formula; symmetry; case; functional; N(E) within ~0.2 eV of E_F [states/eV per atom]
(112̄0) Nb₄C₂SiGe surface; P6̄m2; d_slab = 4.8 Å; r2SCAN; 0.356